First-principles data

Within DFT-PBEsol, V₅Ga₃ (100) (space group I-4m2) (5.5 Å thick) is found to have a density of states within about 0.2 eV of the Fermi level of 1.116 states/eV per atom.